DFT results

hexagonal MoRu4Co (P-6m2, #187), (11-20) face, thickness t = 5.4 Å by r²SCAN+rVV10 (remark: doubtful: it includes the strain energy of another functional's geometry) => surface energy 3.36 J/m²
rhombohedral CoCu5Al (R3m, #160) by EAM (force field) => shear modulus (Hill average) 31.14 GPa, Young's modulus (Hill average) 84.47 GPa, elastic constant C11 154.6 GPa, elastic constant C12 75.07 GPa, elastic constant C13 57.69 GPa, elastic constant C33 194.1 GPa
stannite Cu2ZnSnSe4, substitutional Al on the Cu site, substituted fraction x = 1/8 by r²SCAN => lattice constant a 5.765 Å, lattice constant c 11.40 Å, mean distance from the doped site to its 4 nearest neighbours 2.425 Å, change in volume per atom 2.387 %
trigonal Hf3S3Se2Te (P3m1, #156) by vdW-DF-cx (remark: doubtful) => density of states within about 0.4 eV of the Fermi level 0.177 states/eV per atom
TaS2 (R-3m), Bi substituting for Ta, 1 in 8 by r²SCAN+D3(BJ) (remark: doubtful: it includes the strain energy of another functional's geometry) => substitution energy 3.99 eV
monoclinic Ga2AlNAs2 (Cm, #8), (010) face, thickness t = 7.5 Å by HSE => calculated band gap 2.10 eV
rock-salt NpAs, (001) face, thickness t = 8.6 Å by GGA-PBEsol => density of states within about 0.2 eV of the Fermi level 3.866 states/eV per atom, spin polarisation near the Fermi level 92.90 %, largest spin moment on one atom 3.437 μB
tetragonal Pb2CdSSe2 (I4mm, #107), (110) face, thickness t = 11.9 Å by WC => ionization potential 4.54 eV
orthorhombic MnSbS2Cl (Pnma, #62) by MACE-MPA-0 (machine-learned potential) (remark: not the ground state) => volume 24.6 Å³ per atom
tetragonal Pt5Cu (P4/mmm, #123), (110) face, thickness t = 5.8 Å by HSE => calculated band gap 0.00 eV
MnRuSe2 (P-4m2), sheet, 4 layers by PBEsol+DMFT => largest lasting moment of a d shell in the paramagnet 2.867 μB, largest instantaneous moment of a d shell 3.257 μB
rhombohedral BaHfAs2 (R-3m, #166), (11-20) face, thickness t = 8.0 Å by HISS+SOC (remark: doubtful: it includes the strain energy of another functional's geometry) => surface energy 0.76 J/m²
rhombohedral Bi2LaAlO6 (R3, #146) by GGA-PBEsol => volume 14.2 Å³ per atom
Ti2Te5Se (Pm) by r²SCAN+D3(BJ) => density of states within about 0.4 eV of the Fermi level 0.305 states/eV per atom, energy of mixing from TiSe3 and TiTe3 in the P21/m structure 2.911 meV/atom
Rh6Al2B (Fm-3m) by HSE => calculated band gap 0.00 eV
W2S3Te (C2/m) by DFT-LDA => calculated band gap 0.61 eV
tetragonal In4BiTe2 (I41/amd, #141), substitutional P on the Te site, substituted fraction x = 1/8 by DFT-LDA => substitution energy 0.67 eV
trigonal Ag8Cu (P-3m1, #164), neutral Cu-on-Ag antisite defect (site 4 of 4), silver-rich, 36 atoms/cell by GGA-PBEsol => formation energy 0.04 eV
monoclinic InGa3P3As (Cm, #8), substitutional S on the P site (site 2 of 4), substituted fraction x = 1/12 by DFT-LDA (remark: doubtful: it includes the strain energy of another functional's geometry) => substitution energy 0.21 eV
hexagonal ScAg3Zn2 (P63/mmc, #194), substitutional Hf on the Sc site, substituted fraction x = 1/6 by GGA-PBEsol => substitution energy 0.85 eV
orthorhombic V11Fe (Immm, #71), (001) face, thickness t = 6.2 Å by r²SCAN+rVV10 => density of states within about 0.2 eV of the Fermi level 1.430 states/eV per atom
orthorhombic W2BC2 (Imm2, #44) by GGA-PBEsol => calculated band gap 0.00 eV
hexagonal ZrIrAs (P-62m, #189), (10-10) face, thickness t = 11.4 Å by GGA-PBEsol => mean distance to the nearest neighbour 2.567 Å, distance between the film's outermost nuclei 10.04 Å, shortest distance between two atoms 2.474 Å
cubic AgSnSb (F-43m, #216), (110) face, thickness t = 4.8 Å by r²SCAN (remark: doubtful) => work function 4.53 eV